{"compound": "gaseous CrO2(OH)(OtBu)", "system": "name: (tert-butoxo)(hydroxo)dioxochromium", "method": "ωB97X-D3(BJ)", "center-to-ligand d_min(Cr–O) [angstrom]": 1.544, "max. central atom-ligand distance d(Cr-O) [angstrom]": 1.757, "min ∠O-Cr-O [°]": 108, "maximum O-Cr-O angle [°]": 111}